B2GP-PLYP-D3(BJ)//ωB97X-D3(BJ) run on SiHFBr → SiFBr + H (gas phase) (remark: not checked against measurements) finished: D_0 = 1.89 eV
a mean-field microkinetic model on RPBE//rev-vdW-DF2 (worse than guessing on published processes) run on iridium thermal ALD on Ir(111) with [Ir(η⁵-C5H4Me)(η⁴-1,3-C6H8)] as the metal source and NH₃ as the counter-reactant, doses: 10 Pa for 2 s then 100 Pa for 10 s, with 5 s purges, chd: 1,3-cyclohexadiene (remark: this model missed its lab check; the model has no sink for the precursor's carbon, so any that stays limits growth; no growth of Ir; that may be false, as this functional puts deposition too far uphill) finished: net Ir deposition per ALD cycle at 100 °C = 0.00 atoms/nm², net Ir deposition per ALD cycle at 200 °C = 0.00 atoms/nm², net Ir deposition per ALD cycle at 300 °C = 0.00 atoms/nm², net Ir deposition per ALD cycle at 400 °C = 0.00 atoms/nm²
ωB97M-V//ωB97X-D3(BJ) run on gas-phase dissociative ionization e⁻ + GeMe2Cl2 → GeMe2Cl + Cl⁺ + 2 e⁻ (remark: not checked against measurements) finished: reaction threshold energy from thermochemistry at 0 K = 17.27 eV
HSE06 run on low quartz (SiO₂), silicon-site iridium, net spin 1 μB at charge -2 and 2 μB at charge -3, in a metastable form at charge -2 (remark: the spin is unsure; an unsure charge correction) finished: (−2/−3) CTL above the VBM = 6.64 eV, (−2/−3) CTL below the CBM = 1.18 eV
DD-PBE0 + transition-state theory with r²SCAN prefactors run on an O vacancy in amorphous InGaZnO4 of low density (5.53 g/cm³), 168-atom sample no. 1 (remark: a learned potential made the glass; not checked against measurements) finished: diffusion activation energy of the defect (charge state +2, 100–400 °C) = 1.46 eV, log10 of the Arrhenius prefactor of the diffusivity in cm²/s for charge +2 between 100 and 400 °C = -1.6
HSE06 ΔSCF on r²SCAN+rVV10 geometries run on clean monoclinic HfO₂(1̄11) slab, F atom (bonded to S; one of 5 alike) of intact adsorbed SF6, coverage 0.76 per nm² (remark: not checked against measurements; less sure, as electrons probably drifted into a level that the hole pulls down) finished: F 1s core-level shift (CLS) from the line of F bound to S in gas-phase SF₆ = -0.31 eV
r²SCAN+rVV10 run on a shorted capacitor of wurtzite AlN (0001) between Mo(110) electrodes, 8 cation planes thick, bcc Mo strained to fit the film, abrupt single-domain model, polarized from bottom to top, with one N moved from the film's outermost layer into the electrode at the top interface, one per 42 Å², neutral cell, planes counted from the interface that the polarization points away from (remark: not checked against measurements) finished: band shift due to the defect at cation plane 1, relative to EF = -0.03 eV, band shift due to the defect at cation plane 2, relative to EF = -0.17 eV, band shift due to the defect at cation plane 3, relative to EF = -0.31 eV, band shift due to the defect at cation plane 4, relative to EF = -0.46 eV, band shift due to the defect at cation plane 5, relative to EF = -0.60 eV, band shift due to the defect at cation plane 6, relative to EF = -0.71 eV
harmonic transition-state theory on rev-vdW-DF2 run on reaction TiF₂* + H* → TiF* + HF* on Al-terminated γ-TiAl(110) (remark: this method missed its lab check on barriers; the saddle is only one stage's, and another may be higher; DFT didn't follow the whole path) finished: log10(kf/s⁻¹) at 200 °C, per site at unit coverages = -15.1, log10(kf/s⁻¹) at 300 °C, per site at unit coverages = -9.8, log10(kf/s⁻¹) at 400 °C, per site at unit coverages = -6.0, log10(k_rev/s⁻¹) at 300 °C, per site at unit coverages = 10.7
HSE06 on r²SCAN geometries run on a-GaZnO (Ga:Zn = 5:1), Ga atom (bonded to 5 O; 2.15 Å from the defect) at an O vacancy (charge 0; the missing O was bonded to 3 Ga; nearest metals Ga at 1.4 Å, Ga at 1.5 Å, Ga at 2.1 Å, Ga at 3.2 Å and Ga at 3.3 Å) (remark: such values missed their lab check; a learned potential made the glass) finished: ⁷¹Ga QCC (C_Q) = 20.3 MHz
CCSD(T)//PBE0-D3(BJ) run on gas-phase reaction SbH2(tBu) → SbH + isobutane (remark: not checked against measurements; the products need a change of spin) finished: HTS − H_reactants at 298 K, single step = 175.4 kJ mol⁻¹
r²SCAN-D4//ωB97X-D3(BJ) run on reactant-complex minimum on the gas-phase potential energy surface for MoOF₄ + Si(CH₃)(OSiH₃)₃ → MoO(CH₃)F₃ + SiF(OSiH₃)₃, singlet; second reactant: a molecular model of a methyl; surface modeled: a low-k organosilicate (remark: not checked against measurements) finished: ΔH(298 K) relative to separated reactants = -54.3 kJ mol⁻¹
LAK on r²SCAN geometries run on amorphous In-Ga-Zn oxide (In:Ga:Zn = 3:1:1), O atom (bonded to 1 In, 2 Ga and 1 Zn; 3.68 Å from the defect) at an O vacancy holding one H (charge -1; as H on metal; the missing O was bonded to 2 In and 1 Zn; nearest metals In at 1.6 Å, In at 2.1 Å, In at 2.2 Å, Zn at 2.6 Å and Zn at 3.1 Å) (remark: such values missed their lab check; a learned potential made the glass; it may ionize in a larger cell; metals trap two of the electrons, and in HSE06 such forms are almost never as stable as charge +1) finished: C_Q (e²qQ/h) of ¹⁷O = -2.37 MHz
B2GP-PLYP-D3(BJ)//ωB97X-D3(BJ) run on gas-phase electron-impact dissociative ionization e + AsO(OH) → AsO⁺ + OH + 2e (remark: not checked against measurements) finished: reaction threshold energy from thermochemistry at 0 K = 12.15 eV
harmonic transition-state theory on RPBE//rev-vdW-DF2 run on the reaction Ru(C2H5)Cp(CO)2* → RuCp(CO)2* + C2H5* on Ru(0001) finished: log10 of the forward rate coefficient in s⁻¹ at 200 °C = 7.1, log10 of the forward rate coefficient in s⁻¹ at 300 °C = 8.1, log10 of the forward rate coefficient in s⁻¹ at 400 °C = 8.9, log10(k_rev/s⁻¹) at 300 °C, per site at unit coverages = -3.4, log10 of the reactive sticking coefficient at 300 °C = -8.5
scalar-relativistic r²SCAN run on neutral Sr atom interacting with a neutral In atom in vacuum, lowest electronic state found, classical scattering by the repulsive part of the potential, Sr striking In at rest, by laboratory energy (remark: not checked against measurements) finished: nuclear stopping cross section per target atom at a projectile energy of 176 eV = 456 eV Å², nuclear stopping cross section per target atom at a projectile energy of 529 eV = 840 eV Å², nuclear stopping cross section per target atom at a projectile energy of 1763 eV = 1570 eV Å², nuclear stopping cross section per target atom at a projectile energy of 5289 eV = 2470 eV Å²
HSE06 on r²SCAN+rVV10 geometries run on wurtzite Al0.75Sc0.25N with Ca on 6.25% of the cation sites and compensating vacancies on 2.08% of the N sites, stress-free, one quasi-random Al33Sc12Ca3N47 cell, lowest unconstrained path found for polarization reversal in 48 formula units finished: calculated energy gap (at the transition state) = 2.6 eV